Calculations on phosphorus in an interstitial position in zinc blende GeSi (ordered model, charge +1) with r2SCAN yield a shortest P–Si distance around P (×3) of 2.35 angstrom and a shortest P–Ge distance around P (×3) of 2.51 angstrom.